cubic HgRb2Te (#225); PET-OMat-S (machine-learned potential) (remark: without LO-TO splitting); highest Γ-point phonon frequency 71 cm⁻¹
monoclinic MoS4Te (#10); MN15-L; magnetization M 0.33 μB/atom
rhombohedral La2MgO6Si (#148); r²SCAN; electron effective mass 0.89 m_e
MoInZn2 (P4/mmm); mBEEF; density of states within about 0.2 eV of the Fermi energy 0.543 states/eV per atom
tetragonal AlN4ScY2 (#82); MACE-MPA-0 (machine-learned potential); elastic tensor component C44 54.70 GPa; ν_VRH 0.389; vL (polycrystal) 6.178 km/s; transverse sound velocity vt of the polycrystalline aggregate 2.633 km/s; elastic Debye temperature θD 356.8 K
Ca6Se3O2 (C2/m), -1% biaxial strain in the (001) plane; r2SCANh; theoretical direct band gap 1.044 eV; ΔE vs. the undeformed cell 1.781 meV per atom; average in-plane stress (tensile positive) -1.278 GPa
CsK3Cl4 (Cmmm); HSE06+BSE; binding energy of the first direct exciton 1.097 eV; E_opt (first bright exciton) 5.084 eV; n(589 nm) with excitonic effects 1.701
monoclinic CuIrRh3 (#8); PET-OMat-S (machine-learned potential); volume 13.7 Å³ per atom
CdSiN2 (I-4m2); TM; volume 19.0 Å³ per atom
MgIn2S4 (P-42m); BLYP (remark: without LO-TO splitting); highest Γ-point phonon frequency 310 cm⁻¹
orthorhombic GeNbSiTa (#25); AM05; formation energy -0.34 eV/atom
cubic Li3Tl (#225), under 3 GPa pressure; HSE; theoretical VBM–CBM gap 0.00 eV
monoclinic P3Se2TeY6 (#12); GGA-PBEsol; wavenumber of the lowest-lying optical phonon at the Brillouin zone centre (negative if imaginary) 90.63 cm⁻¹
Y4N2S2Se (C2/m); HSE; volume 21.7 Å³ per atom
monoclinic AlGaIn2SeTe3 (#8); HSE; ρ 5.226 g/cm^3; mean NN distance 2.663 Å; lattice parameter a 6.622 Å; length of lattice vector b 12.68 Å; length of lattice vector c 6.824 Å; conventional-cell β 119.1 degrees
Tl4BiSb3 (I4/mmm); r2SCAN+D3(BJ) (remark: doubtful: it relaxed to a cell whose proportions differ from the given one's by over 8%; without LO-TO splitting); highest Γ-point phonon frequency 91 cm⁻¹
trigonal AlAuGa4Sb6 (#156); PET-OMAD-S (machine-learned potential); Voigt–Reuss–Hill shear modulus 15.32 GPa; Hill Young's modulus EH 41.73 GPa; elastic tensor component C11 78.27 GPa; elastic tensor component C12 33.59 GPa; elastic tensor component C13 36.48 GPa; elastic tensor component C33 85.26 GPa
cubic CoPtSi (#216); r2SCAN+SOC; density of states within about 0.2 eV of the Fermi energy 0.448 states/eV per atom
monoclinic AuBrClCs4I (#10); r²SCAN; formation energy -1.64 eV/atom
L12 AlCo3; PBEsol+DMFT; theoretical VBM–CBM gap 0.00 eV
Sr2GaSbO6 (I4/m); GGA-PBEsol; volume 12.2 Å³ per atom
CdZnTe2 (Pmm2); r²SCAN; wavenumber of the lowest-lying optical phonon at the Brillouin zone centre (negative if imaginary) 28.10 cm⁻¹
CaLaAsSe (R3m); r²SCAN; mh* (harmonic average over directions) 0.681 m_e
monoclinic strontium metatantalate (#12), [100], [010] shear strain component = +3.6%; GGA-PBEsol (remark: without LO-TO splitting); highest Γ-point phonon frequency 843 cm⁻¹